Simulation summary

At the HISS level, a nanosheet of AgCuS6 (C2/m) (1-layer) shows a density of states within about 0.2 eV of the Fermi level of 0.265 states/eV per atom.

According to SCAN, a Mg dopant on a Si site (next to 6 Si) in GeSi7 (R-3m) (1 of 28 replaced) has a density of states within about 0.4 eV of the Fermi level of 0.466 states/eV per atom.

At the GGA-PBEsol level, a (100)-oriented In2Te surface (C2/m) (12.5 Å thick) shows a surface energy of 0.35 J/m².

At the rVV10 level, HfTi2Se6 (P-31m) (remark: without LO-TO splitting) shows a top optical phonon of 257 cm⁻¹.

According to r²SCAN, a (110)-oriented Fe2Ni3Cu surface (P4/mmm) (7.0 Å thick) has a mean distance to the nearest neighbour of 2.436 Å, a distance between the film's outermost nuclei of 5.536 Å and a shortest distance between two atoms of 2.397 Å.

At the HISS level, the (001) surface of RuAsSe (P21/c) (5.7 Å film) (remark: doubtful: it includes the strain energy of another functional's geometry) shows a surface energy of 0.95 J/m².

According to r²SCAN, Ag3Cd2HgP3S12 (C2) has an energy of formation of -0.39 eV per atom.

At the HISS level, SrCaN4 (C2) shows a density of states within about 0.4 eV of the Fermi level of 0.324 states/eV per atom.

At the rev-vdW-DF2 level, rocksalt thorium(IV) carbide shows a density of states within about 0.2 eV of the Fermi level of 0.475 states/eV per atom and a mean Fermi velocity of 3.997 10⁵ m/s.

According to r²SCAN, a Cd dopant on a Nb site in NbAs (niobium monoarsenide) (I41md) (1 of 18 replaced) has a lattice constant a of 3.471 Å, a lattice constant c of 11.83 Å, a mean distance from the doped site to its 6 nearest neighbours of 2.734 Å and a change in volume per atom of 1.299 %.

According to HSE06, AgLiCdSiSe3S (P1) has an energy of formation of -0.74 eV per atom.

According to GGA-PBEsol, a (110)-oriented TiRuCoAl surface (F-43m) (4.2 Å thick) has a work function of 4.65 eV.

At the HSE06+D3(BJ) level, an As dopant on a Te site (site 2 of 2) in WMoSe2Te2 (P-3m1) (1 of 16 replaced) (remark: doubtful: it includes the strain energy of another functional's geometry) shows a substitution energy of 0.79 eV.

According to HSE12s, a (001)-cut slab of FeF2 (iron difluoride) (~10 Å thick) (remark: not the ground state; doubtful: this k-mesh is coarse for a metal) has an ionization potential of 6.79 eV.

According to HSE06, HgZn2SSe2 (Cm) has a calculated widest gap near the Fermi level of 1.432 eV and a calculated gap between filled and empty levels of 1.432 eV.

According to optPBE-vdW, an In dopant on a vanadium site (site 1 of 3) in HfV3O8 (Pmmm) (1 of 9 replaced) has a density of states within about 0.4 eV of the Fermi level of 0.486 states/eV per atom, a spin polarisation near the Fermi level of 93.72 %, a net spin moment of the cell of 7 μB and a largest spin moment on one atom of 1.113 μB.